- ScMn2Al5 (space group I4/mmm), neutral Al-on-Sc antisite, 32-atom cell: hybrid DFT (HSE06) density of electronic states g(E) within roughly 0.4 eV on either side of the Fermi level 0.328 states/eV per atom, spin polarization near the Fermi level -16.64 %, total spin moment per cell 27.14 μB, maximum spin magnetic moment on a single atom 3.704 μB
- Sn<sub>2</sub>Zn<sub>2</sub>SrBa (space group P-3m1), neutral vacancy on the tin sublattice, 24-atom simulation cell: r²SCAN+SOC density of electronic states g(E) within roughly 0.4 eV on either side of the Fermi level 0.371 states/eV per atom
- GaRu<sub>4</sub>Sc<sub>5</sub> (space group P4/mmm), neutral vacancy on the scandium sublattice (site 2 of 3), 40-atom simulation cell: DFT (PBEsol) density of electronic states g(E) within roughly 0.4 eV on either side of the Fermi level 0.773 states/eV per atom
- Sc2TaRh9 (space group P4/mmm), neutral Ta vacancy, 48-atom cell: DFT (PBEsol) density of electronic states g(E) within roughly 0.4 eV on either side of the Fermi level 0.958 states/eV per atom
- Ti<sub>3</sub>Zr<sub>3</sub>GeSi<sub>2</sub> (space group P31m): optPBE-vdW density of electronic states g(E) within roughly 0.4 eV on either side of the Fermi level 0.816 states/eV per atom
- Nb<sub>4</sub>N<sub>5</sub> (space group I4/m): HSE12 density of electronic states g(E) within roughly 0.4 eV on either side of the Fermi level 0.148 states/eV per atom
- ZnCu<sub>4</sub>Hf (space group F-43m), hafnium-site zirconium, site fraction 1/4: r²SCAN+SOC density of electronic states g(E) within roughly 0.4 eV on either side of the Fermi level 0.280 states/eV per atom
- BiNbTi<sub>6</sub> (space group Amm2): vdW-DF2 density of electronic states g(E) within roughly 0.4 eV on either side of the Fermi level 1.359 states/eV per atom
- SnSi<sub>4</sub>C<sub>3</sub>Ge<sub>2</sub> (space group P3m1), neutral silicon-on-carbon antisite (next to 3 Si and 1 Sn), 30-atom simulation cell: rev-vdW-DF2 density of electronic states g(E) within roughly 0.4 eV on either side of the Fermi level 0.143 states/eV per atom
- Ru3Ni2Al5 (space group P2/m), Mn substituting for Ru (site 2 of 2), 16.7% Mn: DFT (PBEsol) density of electronic states g(E) within roughly 0.4 eV on either side of the Fermi level 0.400 states/eV per atom, spin polarization near the Fermi level -26.32 %, total spin moment per cell 2.594 μB, maximum spin magnetic moment on a single atom 2.417 μB
- Nb<sub>2</sub>Ta<sub>6</sub>Sc (space group Immm): hybrid DFT (HSE06) density of electronic states g(E) within roughly 0.4 eV on either side of the Fermi level 1.088 states/eV per atom, mixing energy relative to ScNb<sub>8</sub> and ScTa<sub>8</sub> in the I4/mmm structure 5.705 meV/atom
- CaLa2Zn (space group P4/mmm), neutral La-on-Ca antisite, 32-atom cell: AM05 density of electronic states g(E) within roughly 0.4 eV on either side of the Fermi level 1.261 states/eV per atom
- Cu<sub>3</sub>Pt<sub>2</sub> (space group P4<sub>2</sub>/m): DFT (PBEsol) density of electronic states g(E) within roughly 0.4 eV on either side of the Fermi level 0.653 states/eV per atom
- ordered Si<sub>0.5</sub>Sn<sub>0.5</sub> (space group P2/m), neutral vacancy on the tin sublattice (next to 3 Si and 1 Sn), 24-atom simulation cell: DFT (PBEsol) density of electronic states g(E) within roughly 0.4 eV on either side of the Fermi level 0.281 states/eV per atom
- Sn<sub>3</sub>Cu<sub>2</sub>AuNi<sub>6</sub> (space group I4/mmm), neutral interstitial hydrogen atom, 24-atom simulation cell: r²SCAN-L density of electronic states g(E) within roughly 0.4 eV on either side of the Fermi level 0.516 states/eV per atom
- Zn<sub>3</sub>AgBa<sub>2</sub>Sb<sub>4</sub> (space group P-4m2), antimony-site tin (site 1 of 3), 25% Sn substitution: DFT (r2SCAN) density of electronic states g(E) within roughly 0.4 eV on either side of the Fermi level 0.210 states/eV per atom
- Ge<sub>2</sub>Si<sub>3</sub>C<sub>3</sub> (space group Pm), neutral silicon-on-germanium antisite (site 2 of 2), 32-atom simulation cell: DFT (LDA) density of electronic states g(E) within roughly 0.4 eV on either side of the Fermi level 0.152 states/eV per atom
- In3Ga3S8 (space group Imm2), neutral Ga vacancy (6-fold site), 28-atom cell: hybrid DFT (HSE06) density of electronic states g(E) within roughly 0.4 eV on either side of the Fermi level 0.080 states/eV per atom
- InAgPdRh (space group F-43m), palladium-site nickel, site fraction 1/8: DFT (LDA) density of electronic states g(E) within roughly 0.4 eV on either side of the Fermi level 0.397 states/eV per atom
- RuTaP (space group Pnma): DFT (PBEsol) density of electronic states g(E) within roughly 0.4 eV on either side of the Fermi level 0.348 states/eV per atom
- SnAg<sub>2</sub>Au (space group P4/mmm), tin-site indium, site fraction 1/8: DFT (r2SCAN) density of electronic states g(E) within roughly 0.4 eV on either side of the Fermi level 0.295 states/eV per atom
- BiSc<sub>4</sub>Te<sub>2</sub>Se (space group P2/m): r²SCAN+SOC density of electronic states g(E) within roughly 0.4 eV on either side of the Fermi level 0.578 states/eV per atom
- B4NP2As (space group Cm): MN15-L density of electronic states g(E) within roughly 0.4 eV on either side of the Fermi level 0.043 states/eV per atom
- MoIr4Cu3Al4 (space group C2): r²SCAN+SOC density of electronic states g(E) within roughly 0.4 eV on either side of the Fermi level 0.456 states/eV per atom
- Ag<sub>2</sub>CoSc<sub>6</sub> (space group Amm2): DFT (PBEsol) density of electronic states g(E) within roughly 0.4 eV on either side of the Fermi level 1.390 states/eV per atom
- Mn<sub>6</sub>HfGe<sub>6</sub> (space group P6/mmm), neutral vacancy on the germanium sublattice (site 3 of 3), 39-atom simulation cell: r²SCAN+rVV10 density of electronic states g(E) within roughly 0.4 eV on either side of the Fermi level 0.407 states/eV per atom, spin polarization near the Fermi level -14.98 %, total spin moment per cell 40.55 μB, maximum spin magnetic moment on a single atom 2.580 μB
- WMn2 (space group P63/mmc), Mo substituting for Mn (site 1 of 2), 1 in 24: DFT (PBEsol) density of electronic states g(E) within roughly 0.4 eV on either side of the Fermi level 1.276 states/eV per atom
- Ga<sub>2</sub>In<sub>2</sub>Mg (space group P4/mbm), indium-site thallium, site fraction 1/12: DFT (PBEsol) density of electronic states g(E) within roughly 0.4 eV on either side of the Fermi level 0.446 states/eV per atom
- ZrTiIr2Co2Zn2 (space group P-4m2), Na substituting for Zr, 1 in 4: DFT (PBEsol) density of electronic states g(E) within roughly 0.4 eV on either side of the Fermi level 0.535 states/eV per atom
- Al<sub>5</sub>Zn<sub>2</sub>Sr (space group Immm), aluminum-site thallium (7-fold site), site fraction 1/20: DFT (r2SCAN) density of electronic states g(E) within roughly 0.4 eV on either side of the Fermi level 0.258 states/eV per atom
- Magnéli phase Ti<sub>5</sub>O<sub>9</sub>: hybrid DFT (HSE06) density of electronic states g(E) within roughly 0.4 eV on either side of the Fermi level 0.080 states/eV per atom, spin polarization near the Fermi level 79.11 %, maximum spin magnetic moment on a single atom 0.561 μB
- NiTi<sub>2</sub> (space group Fd-3m): SCAN density of electronic states g(E) within roughly 0.4 eV on either side of the Fermi level 1.239 states/eV per atom